The reaction F* + RuO4 → RuO4F* (bound by one of its O in the place of that F) on a-Si<sub>3</sub>N<sub>4</sub> (F: 4.3 nm⁻², NH: 4.3 nm⁻²) (10 Pa gas pressure, 1.16 nm² cell) was studied in transition-state theory on r2SCAN+rVV10 (remark: this method missed its lab check on sticking probabilities; a higher saddle may lie on the way; its edge-sharing tetrahedra may be unusually reactive; one patch of a glass that a learned potential made; the product can fall back, so it assumes a further step that takes 1 s; the slab has a lower form; with estimated vibrations), where its log10 of the net rate per site in s⁻¹, ignoring competing reactions (150 °C) equals -23.8, its log10 of the net rate per site in s⁻¹, ignoring competing reactions (250 °C) equals -21.8, its log10 of the net rate per site in s⁻¹, ignoring competing reactions (350 °C) equals -20.4 and its log10 of the net rate per site in s⁻¹, ignoring competing reactions (450 °C) equals -19.4.

Within ωB97X-D3(BJ), gaseous Mg(allyl) (name: (allyl)magnesium) is found to have a shortest Mg-C distance (center to ligand) of 2.271 Å and a longest Mg-C distance (center to ligand) of 2.285 Å.

HF on GaN(0001) terminated by a 3:1 mix of OH and H<sub>2</sub>O on the top Ga atoms (molecular adsorption, coverage 0.95 nm⁻²) was studied in RPA@PBEsol//r2SCAN+rVV10 (remark: not checked against measurements; the slab has an unscreened polarization field; the surface is metastable, as it has a lower form), where its adsorption energy (negative if bound) equals -0.68 eV.

Within PBE0-D3(BJ)//ωB97X-D3(BJ), Br-atom loss on electron ionization of gaseous NbBr<sub>2</sub> (products: NbBr⁺ + Br + 2 e⁻) (remark: not checked against measurements) is found to have a thermochemical threshold energy at 0 K of 11.47 eV.

Within ωB97X-D3(BJ), gaseous LuCl2⁻ (singlet, anion of: lutetium dichloride) is found to have a zero-point energy of 0.036 eV.

bare m-HfO<sub>2</sub>(001) + 11.4 HF(ads)/nm² in a rearranged geometry (simulation cell with a 1.05 nm² cross-section parallel to the surface) was studied in r2SCAN+rVV10 (remark: a rebuilt layer, which a real surface needn't reach; from a provisional projection), where its mean H-O ICOHP (added H bonded to 1 O) equals -9.23 eV and its mean H-O bond order ICOBI (added H bonded to 1 O) equals 0.75.

Within transition-state theory on optB88-vdW//r2SCAN+rVV10, the reaction OH* + aniline → NHPh* + H2O on a-WO<sub>3</sub> surface (4.1 OH nm⁻²) representing the native oxide of tungsten (10 Pa gas pressure, 1.46 nm² cell) (remark: r2SCAN+rVV10 missed its lab check on sticking probabilities; an upper limit; from a constrained structure, not a true saddle; one patch of a glass that a learned potential made; with estimated vibrations) is found to have a log10 of the rate constant of the reaction from the adsorbed state in s⁻¹ (250 °C) of -4.4.

Within LAK on r2SCAN geometries, an O atom (bonded to 1 In and 2 Zn; to 2 In and 2 Zn without the defect; 1.99 Å from the defect) at interstitial H (charge -1; as a hydroxyl; nearest metals Zn at 2.3 Å, Zn at 2.5 Å, In at 2.8 Å, In at 2.8 Å and Zn at 2.9 Å) in a-In–Ga–Zn–O with cation ratio In:Ga:Zn = 3:1:2 (remark: such values missed their lab check; a learned potential made the glass; it may ionize in a larger cell; metals trap two of the electrons, and in HSE06 such forms are almost never as stable as charge +1) is found to have a quadrupole coupling C_Q of ¹⁷O of 2.53 MHz.

Within RPBE//rev-vdW-DF2, CH<sub>3</sub>C(C)CHC(C)CH<sub>3</sub>* → CH<sub>3</sub>C(C)CHC(C)CH<sub>2</sub>* + H* on Ru(0001) is found to have an activation barrier from the adsorbed reactant of 1.23 eV.

Within r²SCAN, an O atom (bonded to 1 In, 1 Ga and 2 Zn; 2.78 Å from the defect) at an O vacancy (charge +2; the missing O was bonded to 3 Ga; nearest metals Ga at 2.0 Å, Ga at 2.1 Å, Ga at 2.2 Å, Zn at 2.7 Å and Zn at 3.1 Å) in a-In–Ga–Zn–O with cation ratio In:Ga:Zn = 1:2:1 (remark: such values missed their lab check; a learned potential made the glass) is found to have a quadrupole coupling C_Q of ¹⁷O of -3.21 MHz and a field-gradient asymmetry η of 0.45.

Within rev-vdW-DF2, Rh(111) with an adlayer of H atoms (1.01 nm² of surface per periodic cell) is found to have a work function (7.9 per nm²) of 5.46 eV, a mean Bader charge per adsorbate (7.9 per nm²) of -0.16 e, a work function (9.9 per nm²) of 5.47 eV, a mean Bader charge per adsorbate (9.9 per nm²) of -0.15 e, a work function (11.9 per nm²) of 5.45 eV and a mean Bader charge per adsorbate (11.9 per nm²) of -0.14 e.

Within PBEsol ΔSCF on r2SCAN+rVV10 geometries, an N atom (in C12H31AlN3; bonded to H, 2 C and Al; donating an H bond to O) of reacted Al(NEt2)3 (turned into C12H31AlN3 (with H from the slab, on O)) on α-cristobalite SiO2(101) with 4.9 single silanols per nm² (coverage 0.61 per nm²) (remark: its lab check passed, but had no case like this; other products may be lower) is found to have a core-level N 1s binding energy (from the vacuum level of the adsorbate-free surface, calibrated to one measured line) of 405.97 eV.

The reaction O-[C4H12NSi]* + MoCl5 → O-MoCl4* + [C4H12NSi]Cl* at a full inhibitor layer of bis(dimethylamino)dimethylsilane (bound by SiMe2(NMe2)2 + H* → SiC4H12N* + C2H7N; 1.9 per nm²), less one molecule per cell, on amorphous RuO<sub>2</sub> film on Ru(0001) bearing 3.8 OH/nm² (model of the native oxide on Ru) (10 Pa gas pressure, 1.57 nm² cell) was studied in transition-state theory on r2SCAN+rVV10 (remark: not checked against measurements; a lower path may exist; from a constrained structure, not a true saddle; its electronic state is in doubt; one patch of a glass that a learned potential made; with estimated vibrations), where its Arrhenius activation energy of the reaction from the adsorbed state (400 °C) equals 5.57 eV, its log10 of the prefactor of the reaction from the adsorbed state in s⁻¹ (400 °C) equals 13.2 and its log10 of the rate constant of the reaction from the adsorbed state in s⁻¹ (400 °C) equals -28.5.

Within CCSD(T)//PBE0-D3(BJ), the gas-phase reaction GaH2(nPr) → GaH2 + nPr (remark: not checked against measurements) is found to have a bond dissociation enthalpy at 298 K of 305.3 kJ/mol.

Within r2SCAN+rVV10//rev-vdW-DF2, CH<sub>3</sub>CH(CH<sub>3</sub>)NH on Al/Ni-terminated NiAl(110) (remark: the same calculation in rev-vdW-DF2 missed its lab check) is found to have a formation energy (against CH4(g), NH3(g) and H2(g)) of 1.56 eV.

Within r2SCAN+rVV10, a (11-20) slab in vacuum with 10 cation layers cleaved from bulk wurtzite ZnO (space group P6_3mc) (3 HF(ads) per side per cell, cell area 29 Å²) (remark: not checked against measurements) is found to have a mean bond length in cation layer 1 (counted from the surface, mean of both faces) of 2.007 Å, a mean bond length in cation layer 2 (counted from the surface, mean of both faces) of 1.969 Å, a mean bond length in cation layer 3 (counted from the surface, mean of both faces) of 1.970 Å, a mean bond length in cation layer 4 (counted from the surface, mean of both faces) of 1.969 Å and a mean bond length in cation layer 5 (counted from the surface, mean of both faces) of 1.969 Å.